DFT results

With GW (G0W0 from PBE), we obtain for tetragonal SrTiO3 (P4mm) a theoretical band gap of 3.4 eV. Measurements on SrTiO3 (cubic perovskite, Pm-3m) find a band gap of 3.25 eV.
With PBE0@PBE, we obtain for InGaO3 (I4/mcm) (at 12 GPa) (remark: doubtful: the pseudopotential, basis or grid may have caused an error) a theoretical smallest direct gap of 2.572 eV. In the lab, InGaO3 (β-Ga2O3 type, C2/m) at ambient pressure shows a band gap of 3.3 eV (approximate).
With revTPSS, we obtain for rhombohedral InGa3AlSb5 (R3m) (+1% isotropic strain within the (0001) plane) a theoretical band gap of 0.0 eV.
With r²SCAN, we obtain for Hf2N2O (Cmc21) (remark: doubtful) a hole mass (harmonic mean over directions) of 2.016 m_e.
With PBE+D3(BJ), we obtain for VSnSe4 (P-3m1) (-1.2% biaxial strain in the (0001) plane) a magnetic moment of 0.2 μB/atom.
With MACE-MPA-0 (machine-learned potential), we obtain for hexagonal Sc5CoSb3 (P63/mcm) a shear modulus (Hill average) of 34.74 GPa, a Young's modulus (Hill average) of 89.07 GPa, an elastic constant C11 of 134.6 GPa, an elastic constant C12 of 60.49 GPa, an elastic constant C13 of 35.51 GPa and an elastic constant C33 of 96.68 GPa.
With PBE, we obtain for SiGe2 (P-6m2) a density of 4.237 g/cm³, a mean distance to the nearest neighbour of 2.434 Å, a lattice constant a of 3.988 Å, a lattice constant c of 19.74 Å and a mean distance from the Si site to its 4 nearest neighbours of 2.432 Å.
Calculations on SnSi4C5 (Imm2) (-1% biaxial strain in the (001) plane) with PBEsol (remark: without LO-TO splitting) yield a highest zone-center phonon of 880 cm-1.
Calculations on orthorhombic Li2HOCl (Pnma) (+1.2% isotropic strain within the (001) plane) with HSE06@PBE yield a theoretical smallest direct gap of 6.937 eV.
Calculations on orthorhombic Co3Ag (Pmmm) ((001) plane strained biaxially by +3%, remaining dimensions unchanged) with r²SCAN yield a magnetic moment of 1.5 μB/atom.
With PBEsol, we obtain for B2 TiZn a volume of 15 Å³/atom.
With r2SCAN+D3(BJ), we obtain for Ga4Se3S (P3m1) a volume of 24 Å³/atom.
Calculations on rhombohedral MgSiO3 (R32) (+1.2% uniaxial deformation along [1-100]) with PBE+D3(BJ) yield a theoretical smallest direct gap of 5.024 eV. Experiment gives unstrained MgSiO3 (enstatite, Pbca) a band gap of 8.8 eV (300 K, normal-incidence specular reflectance).
With vdW-DF, we obtain for rutile TiO2 (P42/mnm) (+1.8% shear strain between [110] and [001]) a theoretical smallest direct gap of 1.752 eV. Experiment gives unstrained TiO2 (rutile, P42/mnm) a smallest direct gap of 3.2 eV.
With PBE, we obtain for zinc blende GaBi a density of states within about 0.2 eV of the Fermi level of 0.123 states/eV per atom.
Calculations on monoclinic InGa5N6 (Cm) with PBE yield a volume of 12 Å³/atom.
Calculations on cubic Rb2YAuCl6 (Fm-3m) with PBE yield a formation energy of -1.7 eV/atom.
Calculations on trigonal InAl2As2Sb (P3m1) (lattice fixed to that of GaAl2As2Sb) with PBEsol yield a mean distance to the nearest neighbour of 2.461 Å and a mean distance from the In site to its 4 nearest neighbours of 2.602 Å.
Calculations on an isolated sheet of Cu2WBr6 with r²SCAN yield a work function of 5.0 eV.
Calculations on cubic Mn (Fm-3m) with PET-OMat-S (machine-learned potential) yield a longitudinal speed of sound in a polycrystal of 4.369 km/s, a transverse speed of sound in a polycrystal of 2.720 km/s and an elastic Debye temperature of 399.1 K. As measured, Mn (A12, I-43m) has a longitudinal speed of sound of 5560 m/s and a transverse speed of sound of 3280 m/s. As measured, Mn (cubic, I-43m) has a Debye temperature of 400 K (mean value).
With PET-OMat-S (machine-learned potential), we obtain for LiCe2ZnIn2 (P-6m2) a formation energy of -0.3 eV/atom.
With PET-OMat-S (machine-learned potential), we obtain for hexagonal FeCo2Pd (P-6m2) (remark: without LO-TO splitting) a highest zone-center phonon of 259 cm-1.
With HSE06@PBE, we obtain for orthorhombic Ba2SnS4 (Ama2) a theoretical band gap of 3.4 eV.
With PET-OMAD-S (machine-learned potential), we obtain for TiNbN2 (P-6m2) (remark: without LO-TO splitting) a highest zone-center phonon of 626 cm-1.